DFT results

TASK run on oxygen interstitial near the interface between orthorhombic HfO2(100) and amorphous SiO2, 0.1 Å into the orthorhombic HfO2 from interface 1, bonded to 4 Hf at charge +1, bonded to 3 Hf at charge -2 (remark: one site in one model; shallow levels aren't counted; the defect moves or rebonds away from this site; its depth differs with its charge) finished: stable charge state with the Fermi level at the VBM of orthorhombic HfO2 = 1 e, stable charge state with the Fermi level at the CBM of orthorhombic HfO2 = -2 e